Simulation summary

Compound, System, Functional, Remark, Result
O_i near the a-HfO2/a-InGa3Zn2O8 interface, "0.1 Å from interface 2 inside amorphous HfO2, coordinated by 1 Hf + 2 O in the +2 charge state and by 2 Hf + 1 In in the -2 state", HSE06 hybrid DFT, one site in one model; the glass itself may hold the carrier; this method missed its lab check, "+2/+1 CTL referenced to the VBM of amorphous InGa3Zn2O8 0.60 eV; thermodynamic transition level (+2/+1), energy below the conduction band minimum of amorphous InGa3Zn2O8 2.26 eV; +2/+1 CTL referenced to the VBM of amorphous HfO2 0.54 eV; thermodynamic transition level (+2/+1), energy below the conduction band minimum of amorphous HfO2 5.02 eV; +1/0 CTL referenced to the VBM of amorphous InGa3Zn2O8 0.68 eV; thermodynamic transition level (+1/0), energy below the conduction band minimum of amorphous InGa3Zn2O8 2.18 eV"
nitrogen on the oxygen site near the interface of a-Al2O3 on a-InGa3Zn2O8, at a depth of 0.2 Å in amorphous InGa3Zn2O8 from interface 1, r2SCAN meta-GGA, one site in one model; a metastable level in HSE06; the glass itself may hold the carrier; includes a wider rearrangement of the stack; the same calculation in HSE06 missed its lab check, +2/+1 CTL referenced to the VBM of amorphous InGa3Zn2O8 1.45 eV